PBEsol ΔSCF on r2SCAN+rVV10 geometries gives a Si atom (bonded to 4 F, and to N of the surface) of intact adsorbed SiF4 on Si(100)-2×1 surface saturated with H–Si–Si–NH2 dimers, all oriented the same way within a row (surface coverage 0.85 nm⁻²) (remark: its lab check passed, but had no case like this) a BE(Si 2p3/2) relative to E_vac of the surface prior to adsorption (single-line experimental calibration) of 107.91 eV and a Si 2p3/2 chemical shift referenced to the substrate's own Si 2p3/2 line of 4.53 eV.